First-principles data

compound; case; functional; remark; ¹⁷O quadrupole coupling constant (C_Q) [MHz]; quadrupole asymmetry parameter η
amorphous InGaZnO4 of low density (4.75 g/cm³); "O atom (neighbours Ga at 1.85 Å (which has 4 O), Ga at 1.85 Å (4 O), Zn at 2.01 Å (3 O); 2.92 Å from the defect) at interstitial H (charge -1; as H on metal; nearest metals Zn at 1.7 Å, In at 2.2 Å, In at 2.2 Å, Ga at 2.9 Å and In at 3.3 Å)"; HSE06 on r²SCAN geometries; "such values missed their lab check; a learned potential made the glass; usually not the lowest form at this charge; includes a lasting rearrangement of the glass; the sign means little, as η is near 1"; 4.52; 0.95